Calculated properties

r²SCAN predicts that La3Ir2In3 (P-62m) has a quadrupole coupling size (In) of 138 MHz and a highest NQR line (In) of 22.6 MHz.
r²SCAN predicts that orthorhombic Hf$_6$ZrIn (Amm2) has a quadrupole coupling size (In) of 42.0 MHz and a highest NQR line (In) of 6.88 MHz.
r²SCAN predicts that triclinic GaAlBi (P$\bar{1}$) has a quadrupole coupling size (Al) of 5.56 MHz, a highest NQR line (Al) of 1.50 MHz, a field gradient Vzz (Bi) of -24.0 ×10²¹ V/m², a field gradient's asymmetry (Bi) of 0.93, a quadrupole coupling size (Bi) of 245 MHz and a highest NQR line (Bi) of 37.8 MHz.
r²SCAN gives Sc2BiS (R-3m) a quadrupole coupling size (Bi) of 100 MHz, a highest NQR line (Bi) of 16.7 MHz, a field gradient Vzz (S) of -1.89 ×10²¹ V/m², a field gradient's asymmetry (S) of 0.00, a quadrupole coupling size (S) of 3.17 MHz and a highest NQR line (S) of 1.59 MHz.
r2SCAN+rVV10 predicts that monoclinic Cs$_2$LiAcBr$_6$ (P2$_1$/c) has a quadrupole coupling size (Li) of 0.0062 MHz, a highest NQR line (Li) of 0.0031 MHz, a field gradient Vzz (Ac) of 1.43 ×10²¹ V/m² and a field gradient's asymmetry (Ac) of 0.61.
r2SCAN+rVV10 predicts that hexagonal cadmium hydroxychloride (Cd(OH)Cl) (P6$_3$mc) has a quadrupole coupling size (Cl) of 4.17 MHz and a highest NQR line (Cl) of 2.09 MHz.
r²SCAN gives trigonal Hf$_2$Mn (P$\bar{3}$m1) a quadrupole coupling size (Mn) of 32.6 MHz and a highest NQR line (Mn) of 9.79 MHz.
r²SCAN predicts that Y2Fe3Ni (R-3m) has a quadrupole coupling size (Ni) of 8.49 MHz and a highest NQR line (Ni) of 4.24 MHz.
r²SCAN predicts that orthorhombic NiRuRh$_2$ (Pmmm) has a quadrupole coupling size (Ru) of 13.2 MHz, a highest NQR line (Ru) of 3.87 MHz, a field gradient Vzz (Rh) of -1.84 ×10²¹ V/m² and a field gradient's asymmetry (Rh) of 0.73.
r²SCAN predicts that monoclinic La$_4$CoAl (P2$_1$/m) has a quadrupole coupling size (Al) of 2.05 MHz and a highest NQR line (Al) of 0.596 MHz.
r2SCAN+rVV10 gives BaCaCdBr6 (P-31c) a quadrupole coupling size (Ca) of 0.185 MHz, a highest NQR line (Ca) of 0.040 MHz, a field gradient Vzz (Cd) of -0.45 ×10²¹ V/m², a field gradient's asymmetry (Cd) of 0.00, a field gradient Vzz (Br) of 12.4 ×10²¹ V/m² and a field gradient's asymmetry (Br) of 0.93.
r2SCAN+U predicts that tetragonal CuMnFeO$_4$ (P4$_1$22) has a quadrupole coupling size (Mn) of 10.1 MHz, a highest NQR line (Mn) of 2.84 MHz, a field gradient Vzz (Fe) of -4.58 ×10²¹ V/m² and a field gradient's asymmetry (Fe) of 0.33.